1. ruthenium monosulfide in No. 129: r2SCAN+rVV10 cell volume per atom 17.9 Å^3/atom